First-principles data

compound & symmetry & theory & n(Bi 6p) per atom summed over filled states & centroid of the occupied Bi 6p PDOS (E$_{F}$ = 0) [eV] \\
\hline
tetragonal ScPd$_{6}$Bi & P4/mmm, tetragonal & r²SCAN & 3.0 & -4.64 \\